crystal & case & method & remark & transition level above valence band of 4H-SiC (+1/0) [eV] \\
\hline
H_i near the SiO₂/4H-SiC(0001) and (000-1) interfaces (structure model 3) & 0.1 Å into the amorphous SiO2 from interface 2, the C face, (000-1), of 4H-SiC against SiO2, bonded to 1 C at charge +1, bonded to 1 Si at charge -1 & r²SCAN & one site in one model; a metastable level in HSE06; the same calculation in HSE06 missed its lab check & 2.58 \\